Calculated properties

Within EV93, magnesium cadmium cobalt oxide (MgCdCo2O4) (Cmmm) is found to have a magnetization M of 0.73 μB per atom. Within r2SCAN, Mn3STe2 (Imm2) (remark: not the ground state) is found to have a magnetization M of 2.50 μB per atom. CrAu5 (Cmmm) (-3.6% uniaxial strain along [010]) was studied in TM, where its magnetization M equals 0.70 μB per atom. W2VTe4Se2 (P3m1) was studied in r2SCAN+rVV10, where its magnetization M equals 0.12 μB per atom. Within r2SCAN, Ru6CoCu (Pm-3) (remark: doubtful) is found to have a magnetization M of 0.38 μB per atom. Within AM05, Rb2LiNiF6 (Fm-3m) (spins alternating (111) planes) is found to have a magnetization M of 0.00 μB per atom. BaSrCrNbO6 (F-43m) (FM ordering) was studied in GAM, where its magnetization M equals 0.30 μB per atom. Mn2AlB2 MAB phase (Cmmm) was studied in PBEsol+SOC, where its magnetization M equals 0.14 μB per atom. niobium nickel oxide (Nb3NiO8) (Cm) (in the V3NiO8 lattice) was studied in HSE06 (remark: doubtful: a control may not isolate what it is meant to, or may not be quite as described), where its magnetization M equals 0.08 μB per atom. zinc manganese chromium oxide (ZnMn2CrO6) (R3) was studied in vdW-DF-cx, where its magnetization M equals 0.40 μB per atom. Within WC, titanium cobalt nickel germanide (TiCoNi2Ge2) (P4mm) is found to have a magnetization M of 0.25 μB per atom. Within PBEsol+SOC, FeIr3 intermetallic (P63/mmc) (remark: not the ground state) is found to have a magnetization M of 0.61 μB per atom.